First-principles data

Within MS-PBEl, Au₃Mg₂Ti(101) [P4/mmm, #123] (12.0 Å thin film) (remark: doubtful: it includes the strain energy of another functional's geometry) is found to have a surface energy σ of 1.3 J m⁻².
Within rev-vdW-DF2, HS₂V [R3m, #160] is found to have a volume of 13 Å3/atom.
Within DFT-PBEsol, the (100) surface of CuBiS2 [Fdd2] (9.5 Å film) is found to have a calculated minimum vertical band gap of 0.875 eV. Experiment gives bulk CuBiS2 (Pnma) a band gap of 1.65 eV (approximate value).
Within DFT-HSE06, a carbon atom occupying a zinc lattice site (C_Zn) in zinc telluride [P6₄22, #181] (on 1 of 12 sublattice sites) is found to have a calculated widest DOS gap near the Fermi level EF of 1.088 eV and a calculated E_LUMO − E_HOMO of 1.088 eV. Experiment gives undoped ZnTe (F-43m) a band gap of 2.3 eV (bulk).